Pt₂Ni₃Co₅ in Amm2, #38 was studied in r2SCAN, where its longest Ni–X distance (X = first-shell neighbor) equals 2.673 Å.
Within optB86b-vdW, TiSnH₆ in Fm3̄m, #225 is found to have an E_f of 0.38 eV per atom.
PdTeBr in C2/m was studied in vdW-DF-cx (remark: doubtful: the gap is so narrow that the bands may be inverted), where its average electron effective mass equals 0.28 mₑ.
Within r2SCAN, Al₃Co₂Fe₃ in R3m, #160 (at 12 GPa) (remark: doubtful) is found to have a magnetic moment of 0.48 μ_B/atom.
Al₃Ni₂U in P6/mmm, #191 was studied in LDA (remark: not the ground state), where its min. optical phonon freq. at Γ (imag. as negative) equals 117.4 cm-1.
Within HSE06+D3, GaSCl in R3m, #160 (on the lattice of AlSCl) is found to have a K0 of 24 GPa.
Within PBEsol, CdAl₅Fe in Ama2, #40 is found to have a density of states within about 0.4 eV of the Fermi energy of 0.339 states/eV per atom.
Within rev-vdW-DF2, CrW₃O₁₂ in Cm, #8 (+3% biaxial strain in the (001) plane, other dimensions held) is found to have a calculated energy band gap of 1.30 eV.
Al₆WTi in C2/m, #12 was studied in revTPSS (remark: doubtful: it includes the strain energy of another functional's geometry), where its E_f equals -0.30 eV per atom.
Within r2SCAN, La2NiO4 in I4/mmm (+2% biaxial strain in the (001) plane, other dimensions held) is found to have an average distance from each atom to its closest neighbor of 2.148 Å, a shortest O nearest-neighbour distance of 1.981 Å and a longest O–X distance (X = first-shell neighbor) of 2.319 Å.
Within r2SCAN, GaBN₂ in P4̄m2, #115 is found to have a calculated energy band gap of 3.61 eV.
Rb2K2CdBi2 in R-3m was studied in HSE06, where its calculated lowest direct bandgap equals 0.947 eV.
AlZn₂Au₈ in C2/m, #12 was studied in r2SCAN, where its shortest Al nearest-neighbour distance equals 2.644 Å and its longest Al–X distance (X = first-shell neighbor) equals 3.239 Å.
Measurements on TiCaO3 (Pnma) find a refractive index of 2.4 (single crystal, at 589 nm). Within HSE06, TiCaO₃ in P4/mbm, #127 is found to have an onset energy of strong light absorption (abs. coeff. 10/μm) of 4.192 eV, a reflectance at 589 nm of 14.31 %, a real refractive index (589 nm) of 2.217, an extinction coefficient at 589 nm of 0.000, a real refractive index (193 nm) of 2.217 and an extinction coefficient at 193 nm of 1.608.
Within r2SCAN, Pt3Ir2Co5 in P3m1 (+0.75% biaxial strain in the (0001) plane) is found to have a lattice strain Δd/d0 of the (0001) planes of -0.669 %.
Within vdW-DF-cx, Hg₂PbSSe₂ in P3m1, #156 is found to have an average volume per atom of 24.3 Å³ per atom.
Within MACE-MPA-0 (machine-learned potential), YbBiO2 in R-3m is found to have an isotropic shear modulus μ (Hill approximation) of 42.37 GPa, a Hill Young's modulus EH of 110.3 GPa, a second-order elastic constant C11 of 147.1 GPa, a second-order elastic constant C12 of 54.85 GPa, a second-order elastic constant C13 of 48.63 GPa and a second-order elastic constant C33 of 258.6 GPa.
Within SevenNet-0+D3(BJ) (machine-learned potential), AgCd2GaS2Se2 in Cm is found to have an average volume per atom of 24.8 Å³ per atom.
Ti₇Te in Fm3̄m, #225 (at 12 GPa) was studied in rSCAN, where its average volume per atom equals 15.9 Å³ per atom.
NiRu₈MoTa₂ in P3m1, #156 (on the lattice of Ta2MoCo8Ni) was studied in SOGGA, where its density of states within about 0.4 eV of the Fermi energy equals 0.900 states/eV per atom.
In the lab, unstrained Ni (Fm-3m) shows a saturation moment per atom of 0.62 μB (ground state). Within PBEsol, hcp Ni in P63/mmc (-3% biaxial strain in the (10-10) plane, other dimensions held) is found to have a magnetic moment of 0.58 μ_B/atom.
ZnPb₅Se₆ in C2/m, #12 (+1% uniaxial strain along [001]) was studied in vdW-DF2 (remark: doubtful), where its average electron effective mass equals 0.19 mₑ.
Ta₂VSiC₄ in R3m, #160 was studied in SevenNet-l3i5 (machine-learned potential), where its average volume per atom equals 10.1 Å³ per atom.
In₃AgIr₂Y₃ in P6̄2m, #189 was studied in r2SCAN, where its density of states within about 0.2 eV of the Fermi energy equals 0.604 states/eV per atom.